Simulation summary

* MoCo4Ni3 [No. 139], under an applied pressure of 6 GPa: DFT-PBEsol DOS near E_F (about ±0.2 eV) 1.070 states/eV per atom, spin polarisation of the electronic states near the Fermi level -40.93 %, maximum spin magnetic moment on a single atom 0.918 μB
* NiAg3O6 [Cmmm], on the lattice of NiCu3O6: DFT (r2SCAN) DOS near E_F (about ±0.2 eV) 0.680 states/eV per atom
* VPt3 [No. 59]: DFT (r2SCAN) DOS near E_F (about ±0.2 eV) 0.823 states/eV per atom
* Ni2Se3 [No. 148], -0.5% (0001) biaxial strain: optB86b-vdW DOS near E_F (about ±0.2 eV) 0.607 states/eV per atom
* rocksalt NpS: DFT (r2SCAN) DOS near E_F (about ±0.2 eV) 1.773 states/eV per atom, mean magnitude of the group velocity on the Fermi surface 1.736 10⁵ m/s, spin polarisation of the electronic states near the Fermi level 68.00 %, maximum spin magnetic moment on a single atom 3.858 μB [measured: ordered moment 0.9 μB (NaCl type, for Np)]
* WIr2 [No. 12]: DFT (r2SCAN) DOS near E_F (about ±0.2 eV) 0.735 states/eV per atom
* Bi3O [No. 193]: hybrid DFT (HSE06) (remark: doubtful) DOS near E_F (about ±0.2 eV) 0.285 states/eV per atom
* MgCd3Se3Te [Pmm2]: hybrid DFT (HSE06) DOS near E_F (about ±0.2 eV) 0.035 states/eV per atom
* Fe6Al2O [Fm-3m]: DFT-PBEsol DOS near E_F (about ±0.2 eV) 1.204 states/eV per atom, spin polarisation of the electronic states near the Fermi level -32.11 %, maximum spin magnetic moment on a single atom 1.333 μB
* HfTaAl [P63/mmc]: DFT (r2SCAN) DOS near E_F (about ±0.2 eV) 0.334 states/eV per atom, VRH shear modulus G 81.54 GPa, E_VRH 207.6 GPa, elastic modulus C11 273.4 GPa, elastic modulus C12 121.6 GPa, elastic modulus C13 60.86 GPa
* MnFeCo2Ni4 [No. 25]: WC DOS near E_F (about ±0.2 eV) 0.997 states/eV per atom, spin polarisation of the electronic states near the Fermi level -15.66 %, maximum spin magnetic moment on a single atom 3.022 μB
* Cu3Ga [No. 225]: LAK DOS near E_F (about ±0.2 eV) 0.265 states/eV per atom, mean magnitude of the group velocity on the Fermi surface 12.04 10⁵ m/s
* Ga5N2Sb3 [R3m]: DFT-PBEsol DOS near E_F (about ±0.2 eV) 0.175 states/eV per atom
* GdNiMg4Ge2 [R-3m], on the lattice of GdNiAl4Ge2: DFT-PBEsol DOS near E_F (about ±0.2 eV) 0.434 states/eV per atom, spin polarisation of the electronic states near the Fermi level 2.70 %, maximum spin magnetic moment on a single atom 6.797 μB
* Y2AuPd3 [No. 99], uniaxial strain ∥ [100]: +1.5%: DFT (LDA) (remark: doubtful) DOS near E_F (about ±0.2 eV) 0.432 states/eV per atom
* Ag4CuIn3 [No. 156]: DFT (r2SCAN) DOS near E_F (about ±0.2 eV) 0.269 states/eV per atom
* hcp Li [No. 194]: hybrid DFT (HSE06) DOS near E_F (about ±0.2 eV) 0.407 states/eV per atom, mean magnitude of the group velocity on the Fermi surface 9.653 10⁵ m/s, total energy with respect to the body-centered cubic phase -6.00 meV per atom
* LiSmPd2P2 [No. 164], uniaxial strain ∥ [1-100]: -2.4%: PBEsol+SOC DOS near E_F (about ±0.2 eV) 1.704 states/eV per atom, maximum spin magnetic moment on a single atom 5.269 μB, maximum absolute local orbital moment 1.923 μB
* Pt2PdNi3 [No. 156]: DFT-PBEsol DOS near E_F (about ±0.2 eV) 1.585 states/eV per atom, spin polarisation of the electronic states near the Fermi level -65.22 %, VRH shear modulus G 94.71 GPa, E_VRH 250.7 GPa, elastic modulus C11 395.5 GPa, elastic modulus C12 178.3 GPa
* V4Mo3Ru2 [P-3m1], at 8 GPa: LAK DOS near E_F (about ±0.2 eV) 0.609 states/eV per atom
* KLiAuAs [No. 160], fixed KLiTlAs cell: hybrid DFT (HSE06) DOS near E_F (about ±0.2 eV) 0.143 states/eV per atom
* Ag4InSn2Sb [No. 139]: DFT (LDA) DOS near E_F (about ±0.2 eV) 0.448 states/eV per atom
* GeWS2Se2 [No. 12]: r²SCAN+rVV10 DOS near E_F (about ±0.2 eV) 0.352 states/eV per atom
* BaScCoO6 [No. 149]: DFT (LDA) DOS near E_F (about ±0.2 eV) 0.628 states/eV per atom, spin polarisation of the electronic states near the Fermi level -99.53 %, maximum spin magnetic moment on a single atom 1.475 μB
* Sr2FeTaO6 [P4/mmm], +1% biaxial strain in the (001) plane: LAK DOS near E_F (about ±0.2 eV) 0.092 states/eV per atom, spin polarisation of the electronic states near the Fermi level -59.72 %, maximum spin magnetic moment on a single atom 4.159 μB
* WIr2Co [No. 139]: hybrid DFT (HSE06) DOS near E_F (about ±0.2 eV) 0.319 states/eV per atom, spin polarisation of the electronic states near the Fermi level -7.75 %, maximum spin magnetic moment on a single atom 2.215 μB, relative energy E_rel (reference: Amm2 structure) -43.13 meV per atom
* V2TiTa2C5 [No. 160]: DFT-PBEsol (remark: doubtful) DOS near E_F (about ±0.2 eV) 0.337 states/eV per atom
* Ti4N3SO [No. 8]: DFT-PBEsol DOS near E_F (about ±0.2 eV) 0.394 states/eV per atom
* PtSn [No. 221]: MS0 DOS near E_F (about ±0.2 eV) 0.457 states/eV per atom, mean magnitude of the group velocity on the Fermi surface 7.857 10⁵ m/s, relative energy E_rel (reference: P63/mmc structure) 469.9 meV per atom
* U2TlSe6 [No. 71], +3.6% (001) biaxial strain: OFR2 DOS near E_F (about ±0.2 eV) 0.807 states/eV per atom, spin polarisation of the electronic states near the Fermi level 85.71 %, maximum spin magnetic moment on a single atom 1.855 μB
* Ni3In2Se2 [No. 166], uniaxial ε_[1-100] = +1%, ε_⊥ = 0: DFT (LDA) DOS near E_F (about ±0.2 eV) 0.562 states/eV per atom
* B2 IrAl, uniaxial strain ∥ [001]: +1.5%: WC (remark: doubtful: the average over energy may be far from the value at the Fermi level itself, and can even change the other way) DOS near E_F (about ±0.2 eV) 0.334 states/eV per atom